Simulation summary

compound & symmetry & case & method & CBM depth below vacuum [eV] & experiment \\
\hline
SiO₂ & #33 & (010)-oriented surface, 10.7 Å slab & DFT (PBE) & 4.4 & SiO2 (phase not stated): electron affinity = 0.9 eV \\
zinc-blende SiGe & - & (110)-oriented surface, H-capped slab of thickness 21.8 Å & DFT (PBE) & 3.6 & - \\
Al₃InAsSb₃ & #160 & (112̄0)-oriented surface, 8.7 Å slab & HSEsol & 4.1 & - \\
tungsten telluride (WTe₂) & - & isolated sheet & DFT (PBEsol) & 3.5 & - \\